amorphous ternary oxide containing gallium and zinc in a mole ratio of 2 to 1, Ga atom (bonded to 4 O; 3.34 Å from the defect) at an O vacancy with one H 2.6 Å away (charge -1; as H on metal; the missing O was bonded to 3 Ga; the metals nearest to the vacant site are Ga at 1.4 Å, Ga at 1.6 Å, Ga at 2.2 Å, Ga at 3.4 Å and Zn at 3.4 Å)
functional: HSE06 on r²SCAN geometries
remark: such values missed their lab check; a learned potential made the glass; metals trap two of the electrons
quadrupole interaction constant C_Q of the ⁷¹Ga nucleus: -25.1 MHz

amorphous ternary oxide containing indium and zinc in a mole ratio of 1 to 2, In atom (bonded to 4 O and 1 H; to 5 O without the defect; 1.95 Å from the defect) at an O vacancy holding one H (charge +1; as H on metal; the missing O was bonded to 2 In and 2 Zn; nearest metals Zn at 1.9 Å, In at 2.1 Å, In at 2.2 Å, Zn at 2.7 Å and Zn at 3.4 Å)
functional: HSE06 on r²SCAN geometries
remark: such values missed their lab check, which had only other elements; a learned potential made the glass; includes a lasting rearrangement of the glass
¹¹⁵In NQCC (C_Q): 265 MHz

defect complex V_O + 2 F near the heterointerface of an amorphous HfO2 film on amorphous In3GaZn2O8, 0.1 Å from interface 1 on the amorphous HfO2 side
functional: HSE
remark: one site in one model; a lower state of another sort isn't counted; a lower structure may be missing; not checked against measurements
F binding energy, positive when bound, referenced to 2 separate F_i 5.7 Å into a-HfO2, E_F at the VBM of a-In3GaZn2O8: 0.70 eV

hydroxylated β-Ga2O3(010) facet with 5.8 terminal OH and 5.8 bridging OH per square nanometre, reaction O-H* + SiCl4 → O-SiCl3* + HCl (first ligand exchange), 1.37 nm² supercell
functional: transition-state theory on r²SCAN+rVV10
remark: this method missed its lab check on barriers; a higher saddle may lie on the way
log10(r/s⁻¹) per free site from the gas at 1 Torr and 200 °C: 3.8
log10(r/s⁻¹) per free site from the gas at 1 Torr and 300 °C: 3.3
log10(r/s⁻¹) per free site from the gas at 1 Torr and 400 °C: 3.0